DFT results

According to PBEsol, As at the Σ3 (112)[1-10] symmetric tilt grain boundary in bcc Mo (one solute atom per 0.73 nm²) (remark: only its sign in r2SCAN was checked against measurements) has a Rice-Wang embrittlement energy per solute atom, signed negative for embrittlers and positive for cohesion enhancers, solute at its lowest-energy site on either fracture surface of -2.29 eV.